DFT results

Calculations on Sc substituting for Zr (8-fold site) in Zr5Ge4 (P63/mcm) (1 in 20) with r2SCAN yield a lattice constant a of 8.326 Å, a lattice constant c of 5.722 Å, a mean distance from the doped site to its 8 nearest neighbours of 2.917 Å and a change in volume per atom of 0.056 %.
Calculations on orthorhombic CaYZn₄ (Immm) with PET-OMat-S (machine-learned potential) yield a lowest optical phonon at the zone centre (negative if imaginary) of -33.04 cm⁻¹.
With PBEsol, we obtain for tetragonal AsSn₃Te₂ (110) (I4/mmm) (9.1 Å film) a work function of 4.53 eV.
With r2SCAN, we obtain for a neutral Rh interstitial in BaRhBiO6 (P312) (27-atom cell) a net spin moment of the cell of 3 μB and a largest spin moment on one atom of 0.549 μB.